Calculated properties

Within r2SCAN+rVV10, Rb3Ba2NpTe6 in C2/m is found to have an electron effective mass at 5° from the a axis of 0.70 m₀, an electron m* (∥ b) of 6.6 m₀ and an electron effective mass at 5° from c* of 11 m₀.
Gd3O24Y13 in C2 was studied in r2SCAN, where its electron effective mass at 9° from the a axis equals 0.62 m₀, its electron effective mass at 9° from c* equals 0.63 m₀ and its electron m* (∥ b) equals 0.64 m₀.
Within r2SCAN, CuF8Li2Pb in Cmmm is found to have an electron effective mass along the a axis of 0.90 m₀, an electron effective mass along c of 1.3 m₀ and an electron m* (∥ b) of 2.0 m₀.
BBaCuSe3 in C2/m was studied in r2SCAN+rVV10, where its electron m* (∥ b) equals 0.22 m₀, its electron effective mass at 2° from the normal to the bc plane equals 1.0 m₀ and its effective mass of electrons at an angle of 2° to the crystallographic c axis equals 1.2 m₀.
Within r2SCAN+rVV10, C14H13N3O8 in P-1 is found to have an electron effective mass along the a axis of 2.0 m₀.
RbKHfO3 in C2/c was studied in r2SCAN, where its electron m* (∥ b) equals 0.45 m₀, its effective mass of electrons at an angle of 4° to [101] equals 0.48 m₀ and its effective mass of electrons at an angle of 9° to [10−1] equals 0.50 m₀.
C12H12Cl4N2O2U in P-1 was studied in r2SCAN+rVV10, where its effective mass of electrons at an angle of 24° to [10−1] equals 31 m₀.
Within r2SCAN+rVV10, FrSbSn in P63mc is found to have an ab-plane effective electron mass of 0.22 m₀ and an electron effective mass along c of 0.11 m₀.
Within r2SCAN, Pr(SO4)Cl in P21/c is found to have an electron m* (∥ b) of 1.4 m₀, an effective mass of electrons at an angle of 16° to [101] of 1.4 m₀ and an effective mass of electrons in the [10−1] direction of 1.8 m₀.
LiTaO3 in R-3c was studied in r2SCAN, where its ab-plane effective electron mass equals 0.80 m₀ and its electron effective mass along c equals 0.52 m₀.
Br6MoNa2 in R-3 was studied in r2SCAN+U+rVV10, where its ab-plane effective electron mass equals 1.6 m₀ and its electron effective mass along c equals 1.7 m₀.
Within r2SCAN+U, LiZnVF6 in P321 is found to have an electron effective mass along c of 42 m₀.
DyHoK2O4 in P2/m was studied in r2SCAN, where its effective mass of electrons at an angle of 5° to [10−1] equals 0.66 m₀ and its electron effective mass perpendicular to that direction equals 0.70 m₀.
AcCs4O4 in C2/m was studied in r2SCAN+rVV10, where its electron effective mass at 21° from c* equals 3.2 m₀, its electron m* (∥ b) equals 20 m₀ and its effective mass of electrons at an angle of 3° to [10−1] equals 39 m₀.
Within r2SCAN+rVV10, AcAgSeS in R-3m is found to have an ab-plane effective electron mass of 0.30 m₀ and an electron effective mass along c of 0.55 m₀.
Within r2SCAN, Bi7Nb3O18 in P1 is found to have an electron m* (∥ b) of 0.88 m₀.
AgIn2PSe2 in I-4m2 was studied in r2SCAN+rVV10, where its ab-plane effective electron mass equals 0.062 m₀ and its electron effective mass along c equals 0.090 m₀.
Within r2SCAN+rVV10, GeP3Rb5 in Pnma is found to have an electron m* (∥ b) of 0.94 m₀, an electron effective mass along the a axis of 0.95 m₀ and an electron effective mass along c of 2.1 m₀.
Within r2SCAN, scheelite-type lutetium orthovanadate is found to have an ab-plane effective electron mass of 1.9 m₀ and an electron effective mass along c of 6.3 m₀.
Within r2SCAN, Gd3Lu13O24 in C2 is found to have an electron effective mass at 3° from the a axis of 0.50 m₀ and an electron effective mass perpendicular to that direction of 0.51 m₀.
Within r2SCAN+U, Br2F5K3V2 in I4/mmm is found to have an ab-plane effective electron mass of 0.87 m₀ and an electron effective mass along c of 14 m₀.
Within r2SCAN+rVV10, Ce2GeCl2 in P-3m1 is found to have an ab-plane effective electron mass of 0.41 m₀ and an electron effective mass along c of 0.79 m₀.
GeK2Te4Zn in I-42m was studied in r2SCAN+rVV10, where its ab-plane effective electron mass equals 0.31 m₀ and its electron effective mass along c equals 0.32 m₀.
Within r2SCAN+rVV10, BaSe4SiSn in P21/m is found to have an electron effective mass at 11° from the a axis of 0.22 m₀, an electron m* (∥ b) of 0.72 m₀ and an electron effective mass at 11° from c* of 1.6 m₀.
CaGeLi2Se4 in I-42m was studied in r2SCAN, where its ab-plane effective electron mass equals 0.43 m₀ and its electron effective mass along c equals 0.36 m₀.
yttrium sulfide in C2/c was studied in r2SCAN+rVV10, where its effective mass of electrons at an angle of 4° to [10−1] equals 0.47 m₀, its electron m* (∥ b) equals 0.57 m₀ and its effective mass of electrons at an angle of 6° to [101] equals 0.60 m₀.
Within r2SCAN+rVV10, MgNa2Te4Th in P2/m is found to have an electron m* (∥ b) of 0.46 m₀, an effective mass of electrons in the [101] direction of 0.52 m₀ and an effective mass of electrons at an angle of 2° to [10−1] of 12 m₀.
Within r2SCAN, NaAcOSe in P4/nmm is found to have an ab-plane effective electron mass of 0.26 m₀ and an electron effective mass along c of 0.33 m₀.
Within r2SCAN, CaMnSi in P4/nmm is found to have an ab-plane effective electron mass of 0.44 m₀ and an electron effective mass along c of 2.8 m₀.
C19H20Ru in P-1 was studied in r2SCAN+rVV10, where its electron effective mass at 2° from the a axis equals 4.3 m₀, its electron effective mass at 8° from the normal to the ac plane equals 14 m₀ and its effective mass of electrons at an angle of 9° to the crystallographic c axis equals 46 m₀.
Within r2SCAN+rVV10, antimony thiophosphate in P-1 is found to have an electron effective mass perpendicular to the bc plane of 0.89 m₀, an electron m* (∥ b) of 3.5 m₀ and an electron effective mass along c of 25 m₀.
Within r2SCAN+rVV10, Ho2Na3NdSe6 in C2/m is found to have an electron effective mass along the a axis of 0.44 m₀, an electron m* (∥ b) of 0.45 m₀ and an electron effective mass perpendicular to the ab plane of 0.65 m₀.